Computed values

Task: estimate the r2SCAN+rVV10 result for rhombohedral GaSb [R3̄m].
Answer: ρ_calc 5.58 g/cm^3, atomization energy per atom 2.77 eV/atom and DOS(EF) 0.392 per eV per atom
Experimentally, GaSb (F-43m) has a density of 5.6137 g/cm³ (single crystal, 298 K) and a cohesive energy of 2.99 eV per atom (enthalpy of atomisation).

Task: estimate the r²SCAN result for cubic MnTi₃N [Pm3̄m].
Answer: average volume per atom 13.9 A^3/atom

Task: estimate the r²SCAN result for Fe2In2Th4AsPO10 [P4mm].
Answer: ρ_calc 7.85 g/cm^3, energy relative to the most stable decomposition products 117 meV atom⁻¹, atomization energy per atom 6.43 eV/atom and DOS(EF) 0.03 per eV per atom

Task: estimate the r²SCAN result for monoclinic CrGeO₄H [P2₁].
Answer: largest site-resolved magnetic moment 2.36 μ_B, magnetic polarization J 0.00 T and E(lowest non-FM order) − E(FM) -5.4 meV per magnetic atom

Task: estimate the r2SCAN+rVV10 result for trigonal AlNi₄PSe₄ [P3̄m1].
Answer: average volume per atom 17.4 A^3/atom

Q: What does r2SCAN+rVV10 give for monoclinic SnGaO₂ [C2/m]?
A: The average volume per atom is 14.9 A^3/atom.

Q: What does r2SCAN+U give for orthorhombic MnCuY₂O₅ [Pmn2₁]?
A: The largest site-resolved magnetic moment is 3.25 μ_B, the magnetic polarization J is 0.00 T and the E(lowest non-FM order) − E(FM) is -12 meV per magnetic atom.

Task: estimate the r²SCAN result for tetragonal Co₆Fe₅Si₄ [P4̄m2].
Answer: incompressibility 224 GPa